{"formula": "AlGeTe₃", "sg": "#36", "case": "2D sheet, 1 layer", "xc": "DFT (LDA)", "density of states within about 0.2 eV of the Fermi level [states/eV per atom]": 0.422}
{"formula": "In₆Pt₄Ba(001)", "sg": "#121", "case": "5.0 Å film", "xc": "optB88-vdW", "density of states within about 0.2 eV of the Fermi level [states/eV per atom]": 0.659}